Computed values

Ge2NiPt (Pmc2_1) (+1% uniaxial strain parallel to [001]) was studied in PBE, where its volume equals 15.3 Å³/atom.
Ga8Ti (I4/mmm) was studied in PET-OMAD-S (machine-learned potential), where its elastic constant C11 equals 39.63 GPa, its elastic constant C12 equals 124.6 GPa, its elastic constant C13 equals 56.46 GPa, its elastic constant C33 equals 105.3 GPa and its elastic constant C44 equals -49.96 GPa.
Within PBEsol, CoFe4Mn3 (C2/m) (+2% uniaxial strain parallel to [100]) (remark: doubtful) is found to have a longest distance from Fe to its first shell of neighbours of 2.430 Å and a mean transverse strain of -0.537 %.
Within r2SCAN, Ge2MnO7Sc (Cmme) is found to have a largest spin moment on one atom of 3.720 μB.